First-principles data

[BEEF-vdW] Mg2C3 [Pnnm], -3.6% biaxial strain in the (001) plane: E_strained − E_unstrained = 20.50 meV per atom, average in-plane normal stress (+ tensile, − compressive) = -6.922 GPa
[MS0] SrZrPd2 [P4/mmm, No. 123]: cell volume per atom = 22.1 Å³/atom
[r2SCAN meta-GGA] HfSc3Ta4Ga4 [I4mm, No. 107], -3% axial strain in the [100] direction (remark: doubtful): E_strained − E_unstrained = 15.09 meV per atom
[GGA-PBEsol] YPt2Pd [P4/mmm, No. 123]: E_f = -0.95 eV per atom
[optB86b-vdW] CdFeSn [P4/nmm, No. 129]: calculated VBM–CBM gap = 0.00 eV
[r2SCAN meta-GGA] Be8SeO7 [P3m1, No. 156]: directionally averaged hole effective mass (harmonic mean) = 0.777 m_0, highest Γ-point phonon frequency of the simulation cell = 925.3 cm-1, ΔH_mix relative to BeO (P63mc) and BeSe (P63mc) = 260.7 meV per atom
[HSE06 hybrid DFT] Ta2TiSi2C5 [P3m1, No. 156], -1.5% (11-20) biaxial strain: density of states within about 0.2 eV of the Fermi energy = 0.155 states/eV per atom, E_strained − E_unstrained = 6.988 meV per atom, average in-plane normal stress (+ tensile, − compressive) = -6.142 GPa
[BLYP+D3(BJ)] CaO4Br2 [Ccce, No. 68]: softest optical mode frequency at q = 0 (negative if unstable) = 71.30 cm-1, relative permittivity εr (electronic contribution, averaged over directions) = 3.838, mean long-wavelength refractive index = 1.959
[r2SCAN meta-GGA] W2NiPt [Pmmm, No. 47], cell parameters taken from W2RuPt: λ = 0.951, mean free path le of conduction electrons at 300 K = 3.680 nm
[GGA-PBEsol] InAl3N3P [Amm2, No. 38], cell parameters taken from GaAl3N3P: calculated VBM–CBM gap = 0.00 eV
[WC] NbO (niobium monoxide) [Pm-3m, No. 221], P = 2.5 GPa: calculated VBM–CBM gap = 0.00 eV; vs observed: NbO (NaCl type, Pm-3m) at ambient pressure: band gap = 0 eV (a metal, no gap)
[r2SCAN+rVV10] MoAlOCl4 [C2, No. 5], cell parameters taken from MoTlOCl4: mean nearest-neighbor separation = 2.116 Å, average nearest-neighbor distance at the 8-coordinate Al site = 2.880 Å